compound, space group, case, theory, remark, result, experimental value
LaCoNiAs2, -, "(100) thin film, thickness t ≈ 8 Å", BLYP+U+SOC, -, calculated energy band gap 0.0 eV, -
monoclinic lanthanum orthotantalate, "P2_1/c, no. 14", "Cd atom occupying a La lattice site, 1-in-4 replacement", GGA-PBEsol, -, calculated widest gap in the density of states around E_F 3.539 eV; calculated HOMO-LUMO energy gap ΔE_HL 0.000 eV, -
orthorhombic MoRu4Ni3, "Pmm2, no. 25", "Mn atom occupying a Ru lattice site (next to 4 Mo, 4 Ni and 4 Ru), 1-in-16 replacement", GGA-PBEsol, -, electronic DOS in a window of about ±0.4 eV centered on the Fermi energy 1.177 states/eV per atom; near-E_F spin polarization 1.16 %; total magnetic moment per cell 0.957 Bohr magnetons; largest local spin magnetic moment μ_spin 1.262 Bohr magnetons, -
rhombohedral Sc3Al3WO12, "R3, no. 146", -, PBE0, -, calculated widest gap in the density of states around E_F 5.659 eV; calculated HOMO-LUMO energy gap ΔE_HL 5.659 eV, -
cubic thorium monoselenide(110) slab, "Pm-3m, no. 221", thickness t = 5.1 Å, r²SCAN, -, surface energy σ 1.0 J m-2, -
γ-InSe, R3m, "W substituting for In (site 2 of 2), 1 in 14", DFT-LDA, "doubtful: the moment doesn't fit the electron count, so bands are partly filled on this k-mesh", total magnetic moment per cell 1.25 Bohr magnetons; largest local spin magnetic moment μ_spin 0.702 Bohr magnetons, -
6H-zinc(II) sulfide, "P6_3mc, no. 186", "Zr atom occupying a Zn lattice site (site 3 of 3), 1-in-18 replacement", HSE, -, calculated widest gap in the density of states around E_F 2.481 eV; calculated HOMO-LUMO energy gap ΔE_HL 0.509 eV, "undoped ZnS (6H, P63mc): band gap 3.84 eV"
orthorhombic Ti3TaNb2GeSi2, "Amm2, no. 38", -, LDA (VWN), doubtful: it includes the strain energy of another functional's geometry, Ti3Nb3GeSi2–Ti3Ta3GeSi2 mixing energy (P-62m endmembers as reference) -0.221 meV per atom, -